{"formula": "Ca3Y2ScPt6", "sg": "C2", "xc": "GGA-PBEsol", "bulk modulus [GPa]": 89}
{"formula": "SrAuCuGe2", "sg": "I-4m2", "xc": "HSE", "bulk modulus [GPa]": 77}
{"formula": "ZnCN2", "sg": "I-4m2", "xc": "PET-OMat-S (machine-learned potential)", "bulk modulus [GPa]": 81}
{"formula": "HfIrCo4", "sg": "F-43m", "xc": "GGA-PBEsol", "bulk modulus [GPa]": 243}
{"formula": "Sr8Co3Ru", "sg": "Pm-3m", "xc": "GGA-PBEsol", "bulk modulus [GPa]": 20}
{"formula": "NaPtPS4", "sg": "I4/mcm", "xc": "GGA-PBEsol", "bulk modulus [GPa]": 24}
{"formula": "Ca3ZnO4", "sg": "Pm", "xc": "GGA-PBEsol", "bulk modulus [GPa]": 94}
{"formula": "Ga4AlPN3Sb", "sg": "Cm", "xc": "PET-MAD-S 1.6 (machine-learned potential)", "bulk modulus [GPa]": 114}
{"formula": "Ta2Nb2Ru", "sg": "I4/mmm", "xc": "MACE-MPA-0 (machine-learned potential)", "bulk modulus [GPa]": 248}
{"formula": "Rb2TlI3", "sg": "Immm", "xc": "PET-OMat-S (machine-learned potential)", "bulk modulus [GPa]": 11}
{"formula": "HgGeF6", "sg": "R-3", "xc": "r²SCAN", "bulk modulus [GPa]": 31}
{"formula": "Li2Al2SeTe3", "sg": "C2", "xc": "GGA-PBEsol", "bulk modulus [GPa]": 32}
{"formula": "MgHgTe2", "sg": "Pmn2_1", "xc": "GGA-PBEsol", "bulk modulus [GPa]": 39}
{"formula": "Sr2ScAlO6", "sg": "Fm-3m", "xc": "GGA-PBEsol", "bulk modulus [GPa]": 148}
{"formula": "MnCo2Sn3", "sg": "Cmmm", "xc": "GGA-PBEsol", "bulk modulus [GPa]": 127}
{"formula": "Y4AgAu3Te2", "sg": "Imm2", "xc": "MACE-MPA-0 (machine-learned potential)", "bulk modulus [GPa]": 67}